adsorbate-free Ta (110) facet, surface Ta atom (bonded to 10 Ta, and to 2 F of the adsorbate; 0.3 Å above the adsorbate-free surface's top heavy atom; one of 2 alike) beside reacted MoF6 (split into F4Mo (on Ta) and 2 × F (on Ta)), coverage 0.81 × 10¹⁴ cm⁻²
functional: RPBE ΔSCF on r2SCAN+rVV10 geometries
remark: its lab check passed, but had no case like this; other products may be lower
Ta 4f7/2 core-level binding energy (CLBE, Fermi-level reference, aligned to one measured peak): 22.72 eV
ΔEB(Ta 4f7/2) relative to the substrate line: 1.15 eV